When a substitutional nitrogen impurity (N_O) in low-density (5.53 g cm⁻³) amorphous InGaZnO4 (O position, pre-defect bond distances (Å): 1.86 (Ga), 1.94 (Zn), 2.32 (In), 2.40 (In)) is calculated with HISS (remark: a learned potential made the glass; not checked against measurements, and a related check on crystals missed; a single hole may be bound too weakly; one site in one model), the effective correlation energy U is 0.31 eV.